| compound | symmetry | theory | remark | bulk modulus B [GPa] | experiment |
|---|---|---|---|---|---|
| Sc2CuGa3 | P3m1 | PET-OMat-S (machine-learned potential) | - | 85 | - |
| AgInTe2 | R3m | DFT (PBEsol) | - | 43 | AgInTe2 (chalcopyrite, I-42d): bulk modulus = 29.6 GPa |
| Ge2Se6Sn | C2/m, No. 12 | r2SCAN+rVV10 | doubtful: it relaxed to a cell whose proportions differ from the given one's by over 8% | 32 | - |
| La-Ag-Ni-Zn compound LaAgNiZn | R3m, No. 160 | DFT (PBEsol) | - | 82 | - |
| scandium indium zirconium carbide (ScInZr2C4) | Cmmm, No. 65 | DFT (PBEsol) | - | 192 | - |
| AlB2N2P | I-4m2, No. 119 | DFT (PBEsol) | - | 217 | - |
| Ba-Sr-Zn-Au compound BaSr3ZnAu | Pmm2, No. 25 | DFT (PBEsol) | - | 22 | - |
| AgAlO4Si | I-4, No. 82 | PET-MAD-S 1.6+D3(BJ) (machine-learned potential) | - | 81 | - |
| BeS5Se3Zn7 | P3m1, No. 156 | PET-OMat-S+D3(BJ) (machine-learned potential) | - | 72 | - |
| lanthanum nickel zinc germanide (La2Ni4ZnGe3) | P-4m2, No. 115 | MACE-MPA-0 (machine-learned potential) | - | 92 | - |
| HfZr3Au2 | P4mm | PET-OMat-S (machine-learned potential) | - | 116 | - |
| Cs2CdH4 | I4/mmm | DFT (PBEsol) | - | 17 | - |
| LiNaSSeZn | Cm, No. 8 | r2SCAN meta-GGA | - | 40 | - |
| ordered Mg0.25Hg0.5Zn0.25Se | P-42m, No. 111 | DFT (PBEsol) | - | 53 | - |
| Zr-Mo-Al compound Zr4MoAl3 | I4/mmm, No. 139 | DFT (PBEsol) | doubtful: it relaxed to a cell whose proportions differ from the given one's by over 8% | 122 | - |
| scandium zirconium nitride (ScZrN2) | R-3m, No. 166 | PET-MAD-S 1.6 (machine-learned potential) | - | 212 | - |